1. HfTaMn2 (space group P4/mmm): PBEsol+SOC density of states within about 0.4 eV of the Fermi energy 0.883 states/eV per atom, largest atomic spin magnetic moment 0.311 Bohr magnetons, largest orbital moment magnitude on any atom 0.010 Bohr magnetons